gas-phase conversion of ZrCl4 to Zr(SiH3)Cl3 via silylation by SiH4 with release of HCl
functional: ωB97X-D3(BJ)
reaction entropy at 298 K and 1 bar: 24.2 J/(mol K)
zero-point contribution to the reaction enthalpy: -4.8 kJ/mol

CHCOH adsorbed on the Ru (10-15) facet
functional: rev-vdW-DF2
remark: this method missed its lab check
adsorption energy (negative if bound): -3.85 eV
formation energy (against CH4(g), H2O(g) and H2(g)): 1.65 eV

O2Ru in No. 136, migration of the hydrogen interstitial, fastest diffusion direction [001], 1 bar H2, dilute limit assumed, tunneling and compound formation neglected
functional: r²SCAN + harmonic transition-state theory
remark: not checked against measurements; run without spin, though r2SCAN would give the crystal moments
log10 of the permeability in atoms/(m s) (400 °C): 14.6
log10 of the permeability in atoms/(m s) (800 °C): 16.5

H-transfer step from adsorbed NH2N to the Ni(111) surface, NH2N* → NHN* + H*
functional: rev-vdW-DF2
remark: this method missed its lab check
activation barrier from the adsorbed reactant: 1.19 eV

one Sn atom on free-standing monolayer 1T-PtSe2 with one Pt vacancy, where it lands from below
functional: r²SCAN+rVV10
remark: this method missed its lab check; the atom pulls one of the sheet's from its place
height above the sheet's mid-plane: -1.78 Å

the aqueous cleavage of the Sn-O bond of Sn(OH)3-OSn(OH)3 (a cluster model of SnO2) by NH2OH (by its O), 3 further explicit waters, etchant at 1 mol/L, a path on which the metal first binds the new group
functional: LC-ωPBE-D3(BJ)/SMD//B3LYP-D4
remark: this method missed its lab check; the change with temperature is unreliable; the metal has fewer neighbors than in many solids, so may react far more easily than its film; the metal may hold too few waters; ωB97M-V's barriers on metals are below measured ones; forms with a further bridge, which can be much lower, were left out
log10 of the Eyring rate per bond in s⁻¹ (80 °C, 1 mol/L of etchant): 5.3

bare Mo(110), surface Mo atom (bonded to 10 Mo, and to C and O of the adsorbate; 0.1 Å above the adsorbate-free surface's top heavy atom) beside reacted COS (split into CO (on Mo) and S (on Mo)), coverage 0.89 per nm²
functional: r²SCAN+rVV10
remark: other products may be lower
shortest bond length Mo-Mo: 2.69 Å
longest bond length Mo-Mo: 3.14 Å
bond length Mo-C (to the adsorbate): 2.23 Å
bond length Mo-O (to the adsorbate): 2.29 Å

O vacancy near the interface of a-HfO2 on ML WSe2, 2.0 Å into the amorphous HfO2 from interface 1, total charge +1, reaction: H in the O vacancy → the vacancy + H on a nearby anion
functional: r²SCAN+rVV10 + harmonic transition-state theory
remark: one path at one site in one model; only H's modes are counted; no tunnelling; not checked against measurements
kinetic isotope effect on the forward rate, hydrogen over deuterium (at 125 °C): 1.5
kinetic isotope effect on the forward rate, hydrogen over deuterium (at 400 °C): 1.4
kinetic isotope effect on the reverse rate, hydrogen over deuterium (at 125 °C): 4.8
kinetic isotope effect on the reverse rate, hydrogen over deuterium (at 400 °C): 2.7

GaSb in F-43m, intrinsic stacking fault on (111), under 3% tensile strain along the plane's normal, counting the work against that constant stress, repeated every 51 Å
functional: r2SCAN meta-GGA
remark: not checked against measurements; a shift away from the gap comes only from the repetition
computed band gap narrowing: 0.007 eV
valence band edge relative to the perfect crystal's: 0.018 eV
conduction band edge relative to the perfect crystal's: 0.011 eV

free pair of neutral calcium and krypton atoms, sign convention: + for a positive Kr end, state: lowest found
functional: scalar-relativistic r²SCAN
dipole moment (0.6 Å apart): -1.42 D
dipole moment (0.7 Å apart): -0.99 D
dipole moment (0.8 Å apart): -0.68 D
dipole moment (0.9 Å apart): -0.38 D
dipole moment (1 Å apart): 0.65 D
dipole moment (1.1 Å apart): 0.67 D

substitutional H on an O site in amorphous indium gallium oxide (In/Ga = 2/1), q = +1, d(H–In) = 1.89, 2.12, 2.44 Å, shortest d(H–O) = 2.75 Å
functional: r2SCAN meta-GGA
remark: a learned potential made the glass; this method's wavenumbers just missed their lab check
highest harmonic wavenumber of H: 1354 cm-1
Bader charge of H: -0.50 e

O atom elimination from YOCl upon gas-phase electron capture to leave the YCl⁻ anion
functional: ωB97M-V//ωB97X-D3(BJ)
remark: not checked against measurements
thermochemical threshold energy at 0 K: 5.98 eV

cleavage of the Si–Ge bond by HF in water for the SiH2(OH)-GeH3 cluster model of SiGe, explicit solvation by 3 further H2O, 1 mol dm⁻³ etchant, by an associative mechanism
functional: DLPNO-CCSD(T)/CBS//B3LYP-D4 plus ωB97M-V/SMD solvation
remark: this method missed its lab check; in ωB97M-V/SMD it lies below a neighboring minimum, so is no barrier from that side
Gibbs energy of the first transition state relative to the separated reactants (Si-F forms and 2 H transfers, 25 °C): 69.4 kJ/mol
Gibbs energy of the third transition state relative to the separated reactants (2 H transfers, 25 °C): 54.8 kJ/mol

low-density amorphous InGaZnO4 (5.53 g/cm³), O atom (bonded to 2 In and 1 Ga; 3.21 Å from the defect) at an O vacancy (charge 0; the missing O was bonded to 3 In and 1 Ga; nearest metals In at 1.7 Å, Ga at 1.8 Å, In at 2.4 Å, In at 2.6 Å and Zn at 3.3 Å)
functional: r2SCAN meta-GGA
remark: such values missed their lab check; a learned potential made the glass; the sign means little, as η is near 1
quadrupole coupling C_Q of ¹⁷O: -4.07 MHz
field-gradient asymmetry η: 0.96

bare (100) face of TiN, tetrakis(dimethylamido)hafnium adsorbed on a full inhibitor layer of pyridine (bound by pyridine → C5H4N* + ½ H2; 4.5 per nm²), cell footprint 1.78 nm²
functional: rev-vdW-DF2//r²SCAN+rVV10
remark: not checked against measurements
molecular adsorption energy (negative if bound): -0.57 eV

AlPt in No. 198
functional: RPBE + defect scattering theory
remark: not checked against measurements; this defect holds the excess only below a site fraction of about 6e-06 at 400 °C; only the initial slope, as a whole at.% may add far less; spin-orbit coupling would change it
residual resistivity per at.% of excess Al (dilute limit, with Pt vacancy as the compensating defect): 88.2 μΩ cm

CuPZr4 in No. 124, at the r2SCAN equilibrium geometry
functional: LAK + Boltzmann transport with a constant mean free path
remark: the same calculation in r2SCAN missed its lab check
ordinary weak-field Hall coefficient at 295 K (negative if electron-like) (field along a): 1.70 ×10⁻¹⁰ m³/C
ordinary weak-field Hall coefficient at 295 K (negative if electron-like) (field along c): 0.265 ×10⁻¹⁰ m³/C
ordinary weak-field Hall coefficient at 295 K (negative if electron-like) (averaged over directions): 1.22 ×10⁻¹⁰ m³/C

CW in No. 187, vacancy-mediated migration of manganese, C-site species + V_C pair, chemical-potential range cut off by elemental precipitation or spontaneous vacancies, stability against other compounds not imposed
functional: RPBE on r²SCAN geometries
remark: the same calculation in r2SCAN missed its lab check; diffusion in real samples may be far faster
activation energy of diffusion with equilibrium vacancies (W-rich): 4.89 eV
activation energy of diffusion with equilibrium vacancies (C-rich): 5.29 eV

amorphous oxide of Ga and Zn in the atomic ratio 1:2, O atom (bonded to 1 Ga and 3 Zn; 3.59 Å from the defect) at an O vacancy holding two H (charge +2; as one H on metal and a hydroxyl; the missing O was bonded to 1 Ga and 3 Zn; nearest metals Ga at 1.9 Å, Zn at 1.9 Å, Zn at 2.1 Å, Zn at 2.8 Å and Zn at 3.3 Å)
functional: HSE06 on r²SCAN geometries
remark: such values missed their lab check; a learned potential made the glass
quadrupole coupling C_Q of ¹⁷O: -2.33 MHz

aqueous-phase acidic hydrolysis of the silicon–nitrogen bond by H3O⁺ in silicon nitride modeled as the Si(NH2)3-NHSi(NH2)3 cluster, explicit solvation by 3 further H2O, 1 mol dm⁻³ etchant, by an associative mechanism
functional: LC-ωPBE-D3(BJ)/SMD//B3LYP-D4
remark: this method missed its lab check; probably overstates the barrier, as another protonated group would leave first; another path, with a much lower barrier, may be taken instead; ωB97M-V's Si-N barriers are far below those from measured etch rates
Gibbs energy barrier at 25 °C (largest rise from the reactants or any minimum reached first): 56.3 kJ/mol
log10 of the Eyring rate per bond in s⁻¹ (25 °C, 1 mol/L of etchant): 2.9

zinc-blende BP, tantalum at the boron position, charge state +2, off-center Ta, free-carrier scattering neglected, defect concentration 1×10²⁰ cm⁻³
functional: HSE06 (partly with r²SCAN force constants) + T-matrix and Boltzmann transport
remark: the same calculation in r2SCAN missed its lab check on dopants that give free carriers; from a small supercell, whose images affect the defect strongly
mean phonon-defect scattering rate from the mass change alone (1.5 THz): 1.4 ns⁻¹
mean phonon-defect scattering rate from the mass change alone (2 THz): 6.1 ns⁻¹
mean phonon-defect scattering rate from the mass change alone (3 THz): 130 ns⁻¹
mean phonon-defect scattering rate from the mass change alone (4 THz): 720 ns⁻¹
mean phonon-defect scattering rate from the mass change alone (6 THz): 80 ns⁻¹
mean phonon-defect scattering rate from the mass change alone (8 THz): 71 ns⁻¹

free pair of neutral hydrogen and gallium atoms, lowest-lying state found, rV(r)/(Z_1Z_2) in atomic units
functional: scalar-relativistic r²SCAN
remark: not checked against measurements
screening function (1.2 Å apart): -0.00217
screening function (1.3 Å apart): -0.00530

Au in No. 225, isolated 3.1 nm thick (111) slab, 13 monolayers
functional: RPBE on rescaled r²SCAN geometries
remark: not checked against measurements
excess energy over the bulk crystal (0 K): 0.037 eV/atom
excess energy per nominal surface area (0 K): 0.51 J/m²

β-Ga2O3 (C2/m) with Ge on 4.17% of the Ga sites (1.6×10²¹ cm⁻³), periodic array of neutral dopants, site beside 4 O, at the undoped r2SCAN lattice, site symmetry m, no spin-orbit coupling
functional: TASK on r²SCAN geometries
remark: the same calculation in HSE06 missed its lab check; another form is close in energy, and other methods may prefer it
Fermi level above the valence band edge: 5.137 eV
rise of the absorption edge: 1.094 eV
optical effective mass of the electrons: 0.496 m_e
unscreened plasma energy: 2.10 eV